Calculated properties

1. ZnPbAsSb in I212121: vdW-DF2 formation energy from the elements -0.04 eV/atom